| Crystal | Space group | Case | Theory | Remark | E_vac − EF [eV] |
|---|---|---|---|---|---|
| Sc₆Sn₂O(0001) surface | #164 | film thickness 10.2 Å | r2SCAN | - | 3.8 |
| MoRuAl(110) surface | #107 | film thickness 4.2 Å | HSE06 | doubtful | 4.7 |
| ScGeTe(100) surface | #129 | film thickness 17.2 Å | PBEsol | - | 4.4 |
| Ni2CuAl2 | P3m1 | (11-20) surface, 4.0 Å film | vdW-DF2 | - | 4.4 |
| Hf2CuSi4 | Cmcm | (001) surface, 3.6 Å film | BEEF-vdW | - | 4.7 |
| In₂Al(001) surface | #15 | film thickness 8.9 Å | PBEsol | - | 4.0 |
| FeCo2Pt5Ni2 | P2/m | (110) surface, 4.6 Å film | HSE06 | - | 4.9 |
| Ba₂PdGe(11-20) surface | #160 | film thickness 4.5 Å | r2SCAN | - | 2.6 |